At the r²SCAN level, Li impurity in NiSi [Pnma] (chemical-potential range limited by precipitation of the pure elements or by vacancies forming spontaneously, without other compounds as competing phases) (remark: this method missed its lab check) shows an equilibrium E_a for Si-vacancy-assisted diffusion from the ground-state site, Ni-rich of 1.99 eV and an equilibrium E_a for Si-vacancy-assisted diffusion from the ground-state site, Si-rich of 2.94 eV.